Relaxed structures from a DFT study of a Si dangling bond (backed by three Si) near the interface of HfSiO4 on Si(001)

They can include metastable forms and reference structures, such as a clean host or a free molecule. Learned potentials proposed many of the starting structures, and made any amorphous part.

A reaction's end (ClH4Hf19O88Si123, net moment 1 μB), relaxed in r2SCAN:
235
Lattice="10.8885 0 0 0 10.8885 0 -1.2979 0.0441 32.6726" pbc="T T T"
O 3.572 6.828 0.046
O 9.237 1.434 0.142
O 1.202 3.916 0.082
Si 4.819 5.809 0.436
Si 0.261 5.214 0.459
Si 5.565 10.308 0.489
Si 8.098 2.511 0.624
Si 10.351 0.356 0.674
Si 2.532 7.936 0.725
Si 2.284 2.879 0.774
Si 7.315 8.767 0.83
Si 9.314 4.2 1.724
Si 6.461 1.282 1.774
Si 3.838 4.179 1.906
Si 6.394 6.909 1.863
Si 3.792 9.555 1.869
Si 9.198 9.599 1.902
Si 1.019 1.423 2.058
Si 1.088 6.738 2.061
Si 7.87 5.509 3.094
Si 5.181 2.722 3.163
Si 10.545 8.184 3.236
Si 2.429 0.011 3.252
Si 7.836 0.052 3.279
Si 10.55 2.861 3.293
Si 5.064 8.186 3.319
Si 2.491 5.45 3.391
Si 6.546 4.116 4.515
Si 3.788 1.407 4.578
Si 9.197 1.452 4.619
Si 9.17 6.835 4.574
Si 1.052 9.541 4.594
Si 6.477 9.56 4.623
Si 1.059 4.117 4.683
Si 3.779 6.85 4.73
Si 10.583 0.055 5.931
Si 5.129 0.05 5.967
Si 2.424 2.73 5.985
Si 7.857 2.798 5.971
Si 5.195 5.455 5.956
Si 10.558 5.506 5.965
Si 2.387 8.218 6.017
Si 7.839 8.191 5.968
Si 1.054 1.377 7.343
Si 6.496 1.418 7.312
Si 3.8 4.114 7.306
Si 9.22 4.14 7.346
Si 1.021 6.854 7.34
Si 9.224 9.572 7.29
Si 6.51 6.824 7.356
Si 3.77 9.584 7.351
Si 7.859 0.037 8.648
Si 2.421 5.484 8.648
Si 2.412 0.039 8.725
Si -0.304 2.76 8.691
Si 5.149 2.77 8.678
Si 7.872 5.482 8.73
Si -0.322 8.224 8.681
Si 5.133 8.201 8.698
Si 3.805 1.42 10.041
Si 9.196 1.389 10.031
Si 1.086 4.131 10.029
Si 3.751 6.835 10.047
Si 6.522 9.569 10.042
Si 6.49 4.113 10.072
Si 9.23 6.872 10.061
Si 1.043 9.546 10.064
Si -0.337 0.024 11.382
Si 5.166 0.056 11.391
Si 7.831 2.719 11.422
Si 2.475 2.8 11.392
Si -0.271 5.507 11.377
Si 5.122 5.49 11.412
Si 2.401 8.184 11.434
Si 7.866 8.211 11.432
Si 1.086 1.396 12.634
Si 9.229 4.133 12.666
Si 3.813 9.573 12.722
Si 3.813 4.14 12.832
Si 1.052 6.823 12.83
Si 6.476 6.848 12.771
Si 9.215 9.577 12.807
Si 6.472 1.373 12.851
Si -0.246 2.774 13.93
Si 2.424 0.058 14.006
Si 7.837 5.418 14.047
Si 5.152 8.263 14.145
Si 5.138 2.764 14.244
Si 2.452 5.493 14.208
Si -0.338 8.193 14.171
Si 7.834 10.884 14.216
Si 9.305 1.468 15.298
Si 1.04 4.051 15.42
Si 9.074 6.838 15.436
Si 1.136 9.584 15.408
Si 3.654 1.394 15.506
Si 6.588 4.091 15.581
Si 3.843 6.887 15.552
Si 6.509 9.51 15.688
Si -0.141 0.216 16.613
Si -0.512 5.316 16.586
Si 5.609 5.893 16.719
Si 8.345 2.985 16.797
Si 2.725 8.542 16.821
Si 4.887 10.804 16.823
Si 2.005 2.461 16.886
Si 7.309 7.559 16.89
O 9.347 4.221 17.257
O 0.889 1.294 17.383
O 3.838 9.654 17.527
H 9.964 10.357 17.627
O 0.316 6.195 17.672
O 5.352 0.83 18.108
O 8.191 2.055 18.1
H 5.236 5.54 18.11
O 2.064 8.22 18.284
O 2.379 2.998 18.366
O 7.619 7.549 18.503
Hf 0.577 7.173 19.313
O 3.146 0.65 19.617
Si 4.779 1.006 19.605
O -0.317 0.46 19.831
O 9.907 8.571 19.767
Hf 8.833 1.731 19.95
Hf 3.189 9.421 19.882
Hf 1.512 2.105 19.968
O 9.806 5.892 20.005
O -0.123 3.268 20.137
O 4.152 7.738 20.071
O 5.088 2.452 20.231
O 4.332 5.05 20.244
O 7.509 0.39 20.297
O 1.944 6.257 20.32
O 1.265 9.223 20.343
O 8.314 3.645 20.447
Hf 8.238 7.296 20.361
Si -0.235 9.851 20.501
O 5.199 10.542 20.468
Si 9.707 4.394 20.716
Si 3.517 6.376 20.723
Si 4.236 3.625 21.004
O 2.695 3.176 21.086
O 7.596 8.992 21.271
Si 6.619 10.366 21.436
O 7.042 6.231 21.653
O 1.39 0.954 21.875
O 3.171 9.762 22.045
O 9.332 1.673 22.098
O -0.635 9.915 22.062
O 9.955 4.733 22.291
O 3.63 6.581 22.303
O 9.294 7.364 22.349
O 4.898 3.888 22.496
O 6.917 0.57 22.649
O 5.734 9.248 22.606
Si 2.671 0.3 22.701
O 3.843 1.355 22.907
Si 8.021 1.673 23.115
Si 9.66 6.036 23.221
Hf 7.344 8.006 23.193
Hf -0.176 0.406 23.299
Hf 6.548 5.047 23.318
Hf 4.13 8.195 23.322
O 7.321 3.106 23.368
O 5.734 6.967 23.899
O 2.08 7.983 24.006
O 8.247 5.898 24.051
O 1.857 10.906 24.087
Hf 4.601 2.669 24.189
O 0.045 6.175 24.183
O 8.913 1.003 24.342
O 7.838 9.138 24.662
Si 1.349 6.81 24.876
O -0.223 10.014 24.926
O 5.69 1.28 25.011
O 5.635 4.383 25.163
O 2.452 5.658 25.207
O 3.957 9.215 25.169
O 3.044 3.11 25.325
Hf 1.748 9.429 25.701
Hf 8.881 10.321 25.774
Si 2.553 4.383 26.201
O 0.975 7.674 26.194
Si 5.923 1.079 26.575
Si 4.522 9.26 26.695
O 7.461 0.658 26.909
O -1.027 1.162 26.935
O 1.097 4.257 26.93
O 5.646 8.145 27.033
O 5.068 10.719 27.088
Hf 5.74 4.409 27.197
O 1.256 10.658 27.17
O 5.638 2.482 27.289
O 3.611 4.611 27.446
O 9.064 9.174 27.373
O 3.172 9.08 27.549
O 7.663 4.683 27.706
Si 0.245 0.772 27.8
O 1.168 2.001 28.406
O 5.226 6.132 28.644
Si 5.841 7.641 28.587
Hf 8.44 1.05 28.661
O 9.613 3.152 28.842
Hf 0.637 4.072 28.777
Si 8.691 4.539 28.947
O 7.441 7.648 28.873
Si 8.534 8.856 28.855
O 3.555 0.817 29.098
O -0.888 5.561 29.055
O -0.545 0.263 29.156
O 7.886 10.214 29.441
O 5.277 3.791 29.536
Si 2.331 1.679 29.604
O 1.666 5.703 29.633
O 4.981 8.561 29.585
Hf 3.712 5.035 29.682
Hf 3.4 9.748 29.687
O 7.152 1.976 29.754
O -1.046 8.467 29.797
O 2.448 3.298 29.904
O 1.654 8.769 29.95
O 7.785 4.415 30.286
Si 6.57 3.318 30.397
Hf 0.227 7.006 30.402
O 1.569 0.691 30.644
Hf 0.214 10.1 30.745
O 4.056 5.47 31.584
O 3.839 10.253 31.593
O -0.883 6.074 31.719
H 5.861 6.217 31.71
Cl 7.057 6.723 31.788
O 6.119 3.168 31.934
O -1.05 10.804 32.024
O 0.386 8.431 32.059
H 1.704 2.215 32.367

A reaction's end (ClH4Hf19O88Si123, net moment 1 μB), relaxed in r2SCAN:
235
Lattice="10.8885 0 0 0 10.8885 0 -1.2979 0.0441 32.6726" pbc="T T T"
O 3.595 6.83 0.071
O 9.27 1.47 0.193
O 1.097 3.916 0.169
H 8.038 5.396 0.224
Si 0.209 5.27 0.43
Si 4.829 5.79 0.435
Si 5.636 10.245 0.448
Si 8.058 2.506 0.561
Si 10.355 0.359 0.703
Si 2.542 7.935 0.714
Si 2.237 2.903 0.784
Si 7.435 8.649 0.792
Si 8.902 4.618 1.173
Si 6.481 1.252 1.777
Si 3.835 4.167 1.901
Si 6.391 6.883 1.901
Si 3.832 9.541 1.851
Si 9.201 9.615 1.965
Si 1.044 1.397 2.078
Si 1.085 6.744 2.052
Si 7.873 5.504 3.131
Si 5.18 2.698 3.153
Si 7.835 0.055 3.325
Si 5.073 8.19 3.329
Si 10.568 8.185 3.256
Si 2.477 10.876 3.255
Si 10.63 2.744 3.424
Si 2.493 5.45 3.38
Si 6.564 4.077 4.516
Si 3.807 1.396 4.59
Si 9.197 6.822 4.588
Si 1.086 9.527 4.603
Si 9.2 1.41 4.678
Si 1.086 4.124 4.71
Si 3.795 6.832 4.727
Si 6.484 9.547 4.654
Si 5.138 0.04 5.991
Si 10.612 0.017 5.963
Si 2.449 2.718 6.003
Si 7.863 2.778 6
Si 5.215 5.433 5.952
Si 10.572 5.497 5.988
Si 2.413 8.199 6.028
Si 7.857 8.171 5.982
Si 6.509 1.398 7.338
Si 3.826 4.102 7.321
Si 9.242 9.542 7.314
Si 1.07 1.367 7.356
Si 9.233 4.126 7.361
Si 1.044 6.839 7.355
Si 6.522 6.804 7.362
Si 3.783 9.57 7.368
Si 2.425 0.026 8.738
Si 7.878 0.017 8.664
Si -0.291 2.747 8.704
Si 5.167 2.756 8.697
Si 2.441 5.469 8.659
Si 7.884 5.468 8.742
Si -0.302 8.201 8.701
Si 5.149 8.185 8.708
Si 9.211 1.375 10.042
Si 1.102 4.117 10.039
Si 3.819 1.406 10.054
Si 6.506 4.101 10.088
Si 3.767 6.822 10.058
Si 9.244 6.854 10.075
Si 1.056 9.533 10.076
Si 6.537 9.551 10.053
Si 5.181 0.041 11.399
Si 7.845 2.705 11.433
Si 2.489 2.787 11.402
Si -0.256 5.491 11.388
Si 5.135 5.479 11.423
Si 2.416 8.171 11.444
Si 7.88 8.196 11.443
Si -0.324 10.9 11.393
Si 1.099 1.384 12.641
Si 9.243 4.119 12.675
Si 3.826 9.561 12.73
Si 3.824 4.129 12.84
Si 1.064 6.812 12.837
Si 6.488 6.837 12.78
Si 9.227 9.565 12.816
Si 6.484 1.361 12.858
Si -0.233 2.761 13.936
Si 2.436 0.046 14.011
Si 7.85 5.407 14.052
Si 5.149 2.753 14.249
Si 2.464 5.483 14.214
Si -0.325 8.182 14.178
Si 5.163 8.252 14.152
Si 7.846 10.872 14.223
Si 9.316 1.458 15.302
Si 1.049 4.044 15.423
Si 9.083 6.829 15.44
Si 1.147 9.575 15.412
Si 3.664 1.385 15.508
Si 6.597 4.083 15.583
Si 3.852 6.878 15.559
Si 6.519 9.503 15.692
Si -0.13 0.207 16.617
Si -0.502 5.309 16.59
Si 5.619 5.883 16.723
Si 8.353 2.978 16.795
Si 2.734 8.535 16.825
Si 4.895 10.798 16.826
Si 2.014 2.455 16.886
Si 7.316 7.552 16.89
O 9.356 4.211 17.257
O 0.899 1.288 17.383
O 3.847 9.648 17.526
H 9.976 10.345 17.629
O 0.326 6.19 17.671
O 5.356 0.831 18.106
O 8.189 2.045 18.091
H 5.249 5.529 18.115
O 2.068 8.216 18.285
O 2.387 2.999 18.362
O 7.621 7.547 18.501
Hf 0.576 7.174 19.314
O 3.147 0.652 19.61
Si 4.779 1.009 19.602
O -0.32 0.46 19.823
O 9.906 8.572 19.762
Hf 8.832 1.73 19.944
Hf 3.189 9.424 19.885
Hf 1.511 2.109 19.964
O 9.806 5.894 19.999
O -0.122 3.272 20.131
O 4.15 7.74 20.08
O 5.086 2.456 20.225
O 4.331 5.053 20.242
O 7.507 0.391 20.289
O 1.942 6.258 20.32
O 1.263 9.224 20.338
O 8.314 3.647 20.431
Hf 8.236 7.296 20.362
Si -0.238 9.853 20.496
O 5.198 10.545 20.464
Si 9.705 4.395 20.709
Si 3.514 6.376 20.726
Si 4.234 3.627 21.002
O 2.692 3.182 21.079
O 7.595 8.995 21.266
Si 6.619 10.37 21.432
O 7.036 6.234 21.648
O 1.387 0.959 21.861
O 3.168 9.771 22.038
O 9.332 1.68 22.083
O -0.637 9.92 22.056
O 9.946 4.735 22.286
O 3.622 6.577 22.306
O 9.289 7.366 22.34
O 4.894 3.888 22.494
O 6.919 0.578 22.642
O 5.733 9.255 22.598
Si 2.67 0.311 22.692
O 3.836 1.371 22.889
Si 8.021 1.684 23.102
Si 9.652 6.039 23.214
Hf 7.339 8.009 23.188
Hf -0.176 0.416 23.29
Hf 6.538 5.048 23.321
Hf 4.126 8.201 23.311
O 7.331 3.12 23.357
O 5.728 6.976 23.893
O 8.24 5.907 24.046
O 2.076 7.996 24
O 1.853 0.033 24.078
Hf 4.572 2.682 24.195
O 0.037 6.186 24.173
O 8.916 1.019 24.329
O 7.838 9.148 24.649
Si 1.337 6.826 24.868
O -0.227 10.032 24.917
O 5.653 1.27 24.988
O 3.958 9.244 25.138
O 5.617 4.385 25.152
O 2.434 5.671 25.2
O 3.004 3.12 25.315
Hf 1.747 9.444 25.692
Hf 8.874 10.338 25.756
Si 2.521 4.395 26.194
O 0.958 7.694 26.182
Si 5.908 1.083 26.551
Si 4.521 9.265 26.663
O 7.459 0.697 26.866
O -1.025 1.194 26.922
O 1.06 4.275 26.917
O 5.626 8.125 26.98
O 5.09 10.706 27.088
O 5.588 2.485 27.249
Hf 5.703 4.413 27.203
O 1.254 10.684 27.158
O 3.58 4.623 27.433
O 9.053 9.205 27.362
O 3.153 9.103 27.499
O 7.621 4.681 27.744
Si 0.242 0.794 27.79
O 1.15 2.029 28.403
Si 5.822 7.651 28.544
Hf 8.442 1.081 28.619
O 5.2 6.151 28.633
Hf 0.606 4.102 28.767
O 7.423 7.672 28.84
Si 8.51 8.89 28.843
O 9.585 3.184 28.886
Si 8.646 4.564 28.993
O -0.548 0.288 29.147
O 3.54 0.858 29.08
O -0.929 5.59 29.057
O 7.866 10.256 29.409
O 5.236 3.804 29.477
O 4.947 8.607 29.49
Si 2.314 1.714 29.6
O 7.145 2.043 29.645
O 1.643 5.739 29.592
Hf 3.381 9.785 29.64
Hf 3.688 5.065 29.69
O -1.068 8.507 29.785
O 2.412 3.329 29.906
O 1.634 8.808 29.912
O 7.71 4.472 30.335
Si 6.515 3.328 30.352
Hf 0.216 7.043 30.358
O 1.574 0.703 30.641
Hf 0.2 10.125 30.739
O 3.987 5.403 31.589
O 3.891 10.225 31.561
O -0.841 6.091 31.688
Cl 6.993 7.959 31.728
O 6.011 2.963 31.831
O 0.42 8.446 32.04
O -1.053 10.802 32.051
H 1.608 2.263 32.334

A reaction's end (ClH4Hf19O88Si123, net moment 1 μB), relaxed in r2SCAN:
235
Lattice="10.8885 0 0 0 10.8885 0 -1.2979 0.0441 32.6726" pbc="T T T"
O 1.182 4.119 0.018
O 3.531 6.782 0.012
O 9.227 1.422 0.127
Si 4.796 5.772 0.428
Si 5.621 10.206 0.445
Si 8.08 2.48 0.641
Si 0.137 5.25 0.6
Si 10.333 0.357 0.702
Si 2.206 2.982 0.701
Si 2.533 7.904 0.736
Si 7.423 8.62 0.823
Si 6.45 1.225 1.761
Si 9.256 4.155 1.804
Si 3.819 9.523 1.848
Si 3.815 4.157 1.894
Si 6.372 6.845 1.881
Si 1.015 1.466 2.019
Si 9.196 9.607 1.963
Si 1.082 6.756 2.112
Si 5.156 2.681 3.14
Si 7.842 5.486 3.146
Si 2.442 0.028 3.199
Si 7.816 0.049 3.314
Si 10.554 2.842 3.325
Si 5.064 8.161 3.326
Si 10.539 8.192 3.279
Si 2.489 5.428 3.399
Si 6.517 4.075 4.524
Si 3.778 1.39 4.58
Si 9.191 1.435 4.641
Si 9.161 6.824 4.6
Si 6.465 9.542 4.647
Si 1.069 9.562 4.584
Si 1.056 4.112 4.707
Si 3.777 6.83 4.738
Si 10.586 0.046 5.934
Si 5.109 0.04 5.971
Si 2.422 2.71 5.988
Si 7.845 2.777 5.979
Si 5.182 5.433 5.959
Si 10.547 5.501 5.977
Si 2.391 8.216 6.004
Si 7.835 8.175 5.982
Si 1.051 1.366 7.349
Si 6.487 1.398 7.317
Si 3.792 4.096 7.313
Si 9.212 4.126 7.349
Si 1.021 6.851 7.334
Si 9.226 9.559 7.293
Si 6.503 6.804 7.359
Si 3.764 9.571 7.357
Si 7.859 0.024 8.643
Si 2.417 5.478 8.637
Si 2.408 0.027 8.722
Si -0.312 2.748 8.687
Si 5.144 2.754 8.675
Si 7.868 5.469 8.726
Si -0.324 8.212 8.676
Si 5.126 8.183 8.692
Si 3.8 1.407 10.039
Si 9.191 1.378 10.027
Si 1.08 4.124 10.021
Si 3.745 6.822 10.043
Si 6.519 9.553 10.034
Si 6.486 4.1 10.069
Si 9.227 6.86 10.055
Si 1.039 9.535 10.062
Si -0.342 0.015 11.373
Si 5.164 0.043 11.38
Si 7.827 2.708 11.414
Si 2.469 2.791 11.379
Si -0.276 5.497 11.368
Si 5.117 5.481 11.402
Si 2.398 8.173 11.425
Si 7.863 8.2 11.422
Si 1.082 1.387 12.624
Si 9.225 4.123 12.658
Si 3.81 9.563 12.713
Si 6.469 1.361 12.842
Si 3.809 4.129 12.821
Si 1.048 6.814 12.821
Si 6.473 6.838 12.762
Si 9.211 9.568 12.799
Si -0.249 2.764 13.918
Si 2.421 0.05 13.992
Si 7.834 5.408 14.034
Si 5.151 8.255 14.131
Si 5.135 2.753 14.231
Si 2.45 5.484 14.194
Si -0.34 8.185 14.161
Si 7.833 10.874 14.208
Si 9.304 1.46 15.291
Si 1.037 4.043 15.407
Si 9.07 6.83 15.424
Si 1.135 9.579 15.399
Si 3.65 1.385 15.495
Si 3.842 6.879 15.537
Si 6.585 4.082 15.568
Si 6.505 9.5 15.679
Si -0.139 0.213 16.609
Si -0.517 5.306 16.57
Si 5.607 5.884 16.706
Si 8.341 2.979 16.785
Si 2.725 8.534 16.804
Si 4.884 10.798 16.814
Si 2.003 2.457 16.873
Si 7.305 7.55 16.877
O 9.346 4.212 17.25
O 0.888 1.292 17.391
O 3.833 9.649 17.531
H 9.968 10.354 17.625
O 0.308 6.183 17.666
O 5.349 0.825 18.103
O 8.185 2.058 18.098
H 5.23 5.533 18.097
O 2.07 8.206 18.276
O 2.38 2.997 18.356
O 7.618 7.542 18.497
Hf 0.575 7.166 19.296
O 3.146 0.647 19.617
Si 4.778 1.003 19.599
O -0.321 0.46 19.833
O 9.907 8.566 19.765
Hf 3.187 9.414 19.846
Hf 8.83 1.735 19.939
Hf 1.509 2.099 19.943
O 9.803 5.889 20.005
O -0.129 3.262 20.133
O 4.145 7.735 20.09
O 5.087 2.448 20.231
O 4.326 5.049 20.245
O 7.511 0.392 20.299
O 1.934 6.249 20.315
Hf 8.24 7.297 20.346
O 1.267 9.228 20.328
O 8.312 3.644 20.456
Si -0.234 9.849 20.494
O 5.2 10.539 20.463
Si 9.707 4.391 20.715
Si 3.503 6.37 20.725
Si 4.229 3.619 20.997
O 2.69 3.165 21.076
O 7.597 8.989 21.267
Si 6.619 10.364 21.428
O 7.043 6.231 21.654
O 1.386 0.955 21.876
O 3.167 9.758 22.041
O 9.33 1.67 22.105
O -0.629 9.91 22.059
O 9.96 4.731 22.29
O 3.607 6.569 22.309
O 9.292 7.362 22.357
O 4.891 3.887 22.492
O 5.734 9.243 22.601
Si 2.668 0.295 22.695
O 6.916 0.558 22.652
O 3.842 1.347 22.915
Si 8.014 1.667 23.115
Si 9.658 6.031 23.221
Hf 7.34 8.003 23.183
Hf -0.179 0.411 23.286
Hf 6.546 5.05 23.305
Hf 4.118 8.196 23.299
O 7.302 3.095 23.367
O 5.729 6.961 23.886
O 2.07 7.979 24.015
O 8.245 5.884 24.051
O 1.852 10.903 24.085
Hf 4.611 2.666 24.177
O 0.041 6.163 24.192
O 8.905 1.001 24.35
O 7.842 9.121 24.67
Si 1.341 6.803 24.884
O -0.224 10.026 24.933
O 5.701 1.286 25.017
O 3.95 9.224 25.146
O 5.651 4.378 25.177
O 2.448 5.658 25.229
O 3.056 3.108 25.322
Hf 1.732 9.429 25.689
Hf 8.874 10.319 25.767
Si 2.571 4.375 26.209
O 0.962 7.674 26.198
Si 5.929 1.073 26.577
Si 4.521 9.257 26.664
O 7.461 0.637 26.923
O -1.035 1.175 26.968
O 1.119 4.244 26.958
O 5.646 8.134 26.987
O 5.063 10.713 27.076
Hf 5.767 4.401 27.199
O 1.23 10.617 27.213
O 5.677 2.472 27.314
O 3.639 4.589 27.447
O 9.091 9.181 27.381
O 3.168 9.075 27.522
Si 0.232 0.754 27.824
O 7.688 4.701 27.757
O 1.163 1.979 28.427
Si 5.842 7.641 28.542
O 5.236 6.134 28.633
Hf 8.429 1.063 28.672
Hf 0.656 4.062 28.8
O 7.443 7.648 28.845
Si 8.533 8.86 28.848
O 9.626 3.192 28.898
Si 8.703 4.579 29.011
O 3.573 0.807 29.09
O -0.561 0.271 29.194
O -0.855 5.586 29.159
O 7.885 10.217 29.439
O 5.31 3.79 29.546
O 4.97 8.592 29.497
Si 2.343 1.661 29.602
O 1.689 5.705 29.637
Hf 3.38 9.735 29.637
Hf 3.753 5.021 29.696
O 7.224 2.046 29.805
O -1.057 8.445 29.812
O 2.456 3.278 29.903
O 1.609 8.693 29.91
Si 6.596 3.374 30.443
O 7.773 4.525 30.351
Hf 0.334 7.066 30.357
O 1.609 0.618 30.627
Hf 0.185 10.097 30.77
O 3.989 5.394 31.588
O 3.875 10.151 31.551
H 8.835 6.756 31.749
Cl 6.933 7.795 31.739
O -1.249 6.197 31.804
O 6.122 3.186 31.965
O 0.372 8.381 32.051
O -1.056 10.776 32.056
H 1.541 2.346 32.226

A reaction's end (ClH4Hf19O88Si123, net moment 1 μB), relaxed in r2SCAN under constraints:
235
Lattice="10.8885 0 0 0 10.8885 0 -1.2979 0.0441 32.6726" pbc="T T T"
O 9.237 1.436 0.141
O 1.248 3.978 0.052
O 3.566 6.828 0.052
Si 4.812 5.796 0.432
Si 0.264 5.226 0.483
Si 5.561 10.316 0.488
Si 8.099 2.515 0.623
Si 10.351 0.362 0.679
Si 2.534 7.939 0.73
Si 2.296 2.908 0.762
Si 7.317 8.788 0.835
Si 9.316 4.203 1.728
Si 6.46 1.29 1.775
Si 6.4 6.909 1.831
Si 3.84 4.189 1.924
Si 3.79 9.564 1.868
Si 9.197 9.61 1.909
Si 1.023 1.446 2.042
Si 1.094 6.748 2.075
Si 7.868 5.519 3.086
Si 2.427 0.027 3.244
Si 5.181 2.727 3.169
Si 10.543 8.193 3.24
Si 7.833 0.061 3.283
Si 10.553 2.867 3.294
Si 5.072 8.183 3.302
Si 2.489 5.453 3.404
Si 6.549 4.125 4.513
Si 3.787 1.412 4.58
Si 9.196 1.46 4.619
Si 9.167 6.84 4.573
Si 1.052 9.554 4.589
Si 6.474 9.561 4.618
Si 1.056 4.122 4.69
Si 3.784 6.86 4.728
Si 10.582 0.061 5.931
Si 5.127 0.051 5.965
Si 2.423 2.734 5.988
Si 7.857 2.807 5.971
Si 5.195 5.462 5.955
Si 10.554 5.512 5.967
Si 2.389 8.228 6.012
Si 7.837 8.197 5.967
Si 1.053 1.381 7.345
Si 6.495 1.422 7.308
Si 3.8 4.12 7.306
Si 9.219 4.145 7.349
Si 1.022 6.862 7.335
Si 9.223 9.577 7.289
Si 6.509 6.829 7.357
Si 3.769 9.59 7.352
Si 7.858 0.042 8.647
Si 2.42 5.491 8.645
Si 2.41 0.043 8.726
Si -0.306 2.765 8.693
Si 5.149 2.773 8.676
Si 7.87 5.487 8.732
Si -0.323 8.229 8.679
Si 5.131 8.205 8.699
Si 3.804 1.424 10.041
Si 9.194 1.393 10.031
Si 1.085 4.136 10.028
Si 3.75 6.839 10.047
Si 6.52 9.573 10.041
Si 6.489 4.116 10.072
Si 9.23 6.877 10.06
Si 1.041 9.549 10.064
Si -0.339 0.028 11.382
Si 5.164 0.059 11.39
Si 7.829 2.722 11.423
Si 2.474 2.804 11.391
Si -0.273 5.511 11.377
Si 5.119 5.493 11.412
Si 2.399 8.187 11.435
Si 7.864 8.215 11.431
Si 1.084 1.399 12.633
Si 9.228 4.136 12.666
Si 3.811 9.577 12.722
Si 3.811 4.143 12.832
Si 1.05 6.826 12.83
Si 6.474 6.851 12.77
Si 9.213 9.58 12.807
Si 6.47 1.376 12.852
Si -0.248 2.776 13.93
Si 2.421 0.06 14.006
Si 7.834 5.42 14.046
Si 5.15 8.265 14.144
Si 5.135 2.766 14.245
Si 2.449 5.495 14.208
Si -0.34 8.195 14.171
Si 7.832 10.886 14.217
Si 9.303 1.47 15.298
Si 1.038 4.052 15.421
Si 9.072 6.84 15.436
Si 1.134 9.585 15.408
Si 3.652 1.395 15.507
Si 3.84 6.889 15.55
Si 6.585 4.093 15.581
Si 6.507 9.511 15.688
Si -0.144 0.217 16.613
Si -0.515 5.317 16.585
Si 5.606 5.896 16.718
Si 8.342 2.986 16.798
Si 2.722 8.542 16.821
Si 4.884 10.804 16.823
Si 2.002 2.461 16.887
Si 7.307 7.56 16.89
O 9.343 4.222 17.257
O 0.886 1.295 17.384
O 3.835 9.654 17.526
H 9.961 10.358 17.626
O 0.313 6.195 17.671
O 5.349 0.829 18.109
O 8.19 2.054 18.1
H 5.231 5.544 18.109
O 2.061 8.218 18.284
O 2.377 2.996 18.368
O 7.616 7.547 18.503
Hf 0.574 7.172 19.313
O 3.143 0.647 19.618
Si 4.776 1.003 19.606
O -0.321 0.457 19.832
O 9.903 8.568 19.767
Hf 3.186 9.418 19.884
Hf 8.83 1.727 19.95
Hf 1.509 2.102 19.968
O 9.803 5.888 20.005
O -0.126 3.264 20.137
O 4.15 7.734 20.071
O 5.085 2.449 20.231
O 4.329 5.046 20.243
O 7.506 0.386 20.297
O 1.941 6.254 20.319
O 1.261 9.219 20.343
O 8.311 3.642 20.447
Hf 8.235 7.292 20.361
Si -0.239 9.848 20.501
O 5.196 10.538 20.468
Si 9.704 4.39 20.716
Si 3.514 6.373 20.722
Si 4.233 3.622 21.004
O 2.692 3.172 21.087
O 7.592 8.987 21.271
Si 6.616 10.362 21.436
O 7.038 6.228 21.654
O 1.386 0.95 21.877
O 3.167 9.757 22.046
O 9.329 1.668 22.1
O -0.638 9.911 22.063
O 9.952 4.729 22.291
O 3.627 6.577 22.302
O 9.291 7.359 22.349
O 4.896 3.884 22.495
O 6.914 0.564 22.65
O 5.73 9.243 22.606
Si 2.668 0.295 22.703
O 3.842 1.348 22.905
Si 8.017 1.667 23.117
Si 9.656 6.031 23.221
Hf 7.339 8 23.192
Hf -0.179 0.401 23.3
Hf 6.544 5.042 23.322
Hf 4.125 8.19 23.323
O 7.317 3.1 23.368
O 5.73 6.962 23.9
O 2.074 7.976 24.004
O 8.244 5.893 24.052
O 1.854 10.9 24.09
Hf 4.601 2.663 24.187
O 0.04 6.169 24.184
O 8.91 0.996 24.344
O 7.835 9.13 24.662
Si 1.347 6.8 24.874
O -0.227 10.007 24.926
O 5.692 1.276 25.008
O 5.632 4.376 25.164
O 2.45 5.649 25.202
O 3.95 9.202 25.174
O 3.039 3.099 25.316
Hf 1.742 9.419 25.701
Hf 8.876 10.313 25.774
Si 2.553 4.373 26.195
O 0.974 7.663 26.195
Si 5.919 1.072 26.573
Si 4.518 9.254 26.7
O 7.454 0.642 26.912
O -1.035 1.151 26.938
O 1.095 4.247 26.923
O 5.649 8.147 27.041
O 5.054 10.718 27.082
Hf 5.735 4.404 27.203
O 1.24 10.631 27.183
O 5.642 2.475 27.289
O 3.61 4.595 27.438
O 9.063 9.165 27.375
O 3.169 9.071 27.556
O 7.664 4.681 27.71
Si 0.235 0.756 27.803
O 1.163 1.984 28.4
O 5.215 6.128 28.636
Si 5.836 7.633 28.594
Hf 8.43 1.044 28.663
O 9.618 3.152 28.837
Hf 0.642 4.062 28.771
Si 8.696 4.536 28.945
O 7.439 7.638 28.875
Si 8.527 8.847 28.854
O 3.551 0.798 29.098
O -0.883 5.56 29.07
O -0.556 0.256 29.163
O 7.883 10.205 29.443
O 5.29 3.79 29.527
Si 2.327 1.666 29.597
O 1.656 5.699 29.632
O 4.977 8.56 29.587
Hf 3.718 5.022 29.698
Hf 3.39 9.732 29.689
O 7.168 1.992 29.762
O -1.05 8.45 29.796
O 2.443 3.283 29.891
O 1.636 8.738 29.953
O 7.799 4.429 30.294
Si 6.578 3.336 30.404
Hf 0.242 7.009 30.395
O 1.565 0.673 30.638
Hf 0.203 10.093 30.75
O 3.96 5.386 31.591
H 8.355 6.527 31.575
O 3.827 10.245 31.594
O -1.002 6.106 31.723
Cl 7.056 6.78 31.792
O 6.121 3.167 31.935
O -1.051 10.798 32.031
O 0.373 8.413 32.062
H 1.713 2.243 32.355
